{"formula": "Zn-Ti co-doped wurtzite AlN with 8.33% Zn and 8.33% Ti on the cation sites", "case": "film orientation (0001), biaxial strain -2%, one Al40Zn4Ti4N48 SQS, switching path: uniform, via layered hexagonal", "xc": "HSE06 on r2SCAN+rVV10 geometries", "remark": "not checked against measurements", "switching barrier [meV per formula unit]": 507.2}
{"formula": "alpha-aluminum oxide", "sg": "R-3c", "case": "Hf_{Al}–F_{O} center, charge -2, atom: Hf with 5 O at 2.08 to 2.46 Å, 1 F at 2.18 Å and 1 Al at 2.60 Å, part of the defect", "xc": "r2SCAN ΔSCF", "remark": "such values missed their lab check, which had only other elements; the frozen core may make Hf's shifts 10 to 20% too large", "core-level Hf 4f binding-energy shift (relative to Hf on Al's site at charge +1) [eV]": -4.17, "initial-state part of the Hf 4f shift (relative to Hf on Al's site at charge +1) [eV]": -3.54, "final-state (screening) part of the Hf 4f shift (relative to Hf on Al's site at charge +1) [eV]": -0.63}
{"formula": "Al3O3N in non-crystalline form", "case": "reaction Al-N + NH3 → Al-NH2 + H-N of one molecule with one Al-N bond, attack at Al with 1 O and 3 N nearest neighbors, breaking a typical 1.91 Å bond to N, which has 4 Al neighbors and bond angles of 87°, 113° and 114° with that bond", "xc": "PBE0-D3(BJ) on r2SCAN+rVV10 geometries", "remark": "a learned potential made the glass", "computed gap of the cell at Γ (before the molecule comes) [eV]": 5.47, "computed gap of the cell at Γ (with the molecule beside it, before it reacts) [eV]": 5.37}
{"formula": "tellurantimony (antimony(III) telluride)", "case": "Cd_{Sb}", "xc": "r2SCAN+rVV10 with HSE06 band edges + a hydrogenic model with r2SCAN's band mass", "remark": "an unsure finite-size correction; spin-orbit coupling matters here, and is left out; this method missed its lab check", "transition level above valence band (0/-1) [eV]": 0.00, "transition level below conduction band (0/-1) [eV]": 0.43}
{"formula": "p(2×2)-O on Ru(0001) at a quarter monolayer in hcp hollows", "case": "band of the Ru-O stretch of O bonded to three Ru and Ti (the higher in wavenumber of 2 such; one mode per cell) at the reacting site after the step Ti(NMe2)4 → Ti(NMe2)3* + NMe2*, lateral cell size 1.0 nm²", "xc": "rev-vdW-DF2", "remark": "not checked against measurements; the product may have lower forms", "infrared intensity (per cell, field normal to the surface) [km/mol]": 0.0}
{"formula": "amorphous oxide of In and Zn in the atomic ratio 1:2", "case": "O atom (bonded to 4 In; 3.76 Å from the defect) at an O vacancy holding two H (charge +2; as one H on metal and a hydroxyl; the missing O was bonded to 1 In and 3 Zn; nearest metals Zn at 1.7 Å, In at 1.9 Å, Zn at 2.2 Å, Zn at 2.7 Å and In at 3.3 Å)", "xc": "DFT-r2SCAN", "remark": "such values missed their lab check; a learned potential made the glass", "quadrupole coupling C_Q of ¹⁷O [MHz]": 1.86, "field-gradient asymmetry η": 0.62}
{"formula": "amorphous SiO2 slab bearing 4.1 OH per square nanometer of surface", "case": "band of the torsion of OH bonded to Si (one mode per cell) at the reacting site after the step O-H* + O-MoOCl3* → (O)2MoOCl2* + HCl (earlier: MoOCl4 binds at O-H and loses Cl as HCl), lateral cell size 1.5 nm²", "xc": "rev-vdW-DF2", "remark": "not checked against measurements; one small patch, and a learned potential made the glass; the product may have lower forms; less sure, as it couples to atoms that were held", "infrared intensity (per cell, field normal to the surface) [km/mol]": 15}
{"formula": "amorphous InGaZnO4 bearing 6.9 OH groups per square nanometer", "case": "C atom (in C2H7OSn; bonded to 3 H and Sn; one of 2 alike) of the adsorbed product of the step O-SnMe3* + H2O → O-SnMe2(OH)* + CH4 (earlier: SnMe4 binds at O-H and loses Me as CH4), adsorption density 0.86 nm⁻²", "xc": "HSE06 ΔSCF on r2SCAN+rVV10 geometries", "remark": "not checked against measurements; one small patch, and a learned potential made the glass; the surface is metastable, as it has a lower form; the product may have lower forms", "core-level C 1s binding-energy shift (relative to C bonded to 3 H and Sn in gaseous SnMe4) [eV]": -0.08}